{"formula": "monoclinic ZrO2", "sg": "No. 14", "case": "niobium at the zirconium position next to carbon at the oxygen position, charge -2, spin 1/2, on the O site with 4 Zr at a mean 2.21 Å, about C1 symmetry, nucleus: Zr with 6 O at 2.08 to 2.30 Å and 1 C at 2.15 Å, 3.3 Å from the atom with the most spin", "xc": "DD-PBE0 on HSE06 geometries", "remark": "hardly checked against measurements for such a metal; the isotropic part is numerically unsure by about 3 MHz; the isotropic part lacks core polarization", "a_iso(⁹¹Zr) [MHz]": 5.25}
{"formula": "HfZrO4", "sg": "No. 7", "case": "rhodium at the hafnium position, polar orthorhombic phase, Hf and Zr in alternate (001) planes, charge +1, spin 1, about C1 symmetry, nucleus: Zr with 7 O at 2.03 to 2.33 Å, 3.4 Å from the atom with the most spin", "xc": "HSE06 hybrid DFT", "remark": "hardly checked against measurements for such a metal; the isotropic part is numerically unsure by about 3 MHz; the isotropic part lacks core polarization", "a_iso(⁹¹Zr) [MHz]": -5.27}